Within HSE06, the (100) surface of LaIrGe2Si (I4mm) (6.6 Å film) (remark: doubtful) is found to have a density of states within about 0.2 eV of the Fermi level of 0.283 states/eV per atom. Within MVS, a neutral Sn monovacancy (4-fold site) in tetragonal Sn3Rh4Ca2Sb (P-4m2) (cell size N_atoms = 30) is found to have a density of states within about 0.4 eV of the Fermi level of 0.501 states/eV per atom. Within LDA, the (010) facet of monoclinic In5NP3As (Cm) (slab thickness = 8.1 Å) (remark: doubtful: it includes the strain energy of another functional's geometry) is found to have a surface energy of 0.72 J/m2. Within vdW-DF3-opt1, the (110) facet of L21 InPt2Sc (slab thickness = 6.9 Å) (remark: doubtful) is found to have a density of states within about 0.2 eV of the Fermi level of 0.572 states/eV per atom.